First-principles data

We ran r2SCAN+U on Bi2CrVO8 in I-4 and found that its density is 7.09 g/cm³, its energy above competing phases is 32 meV/atom and its states at Fermi level is 0.02 per eV per atom.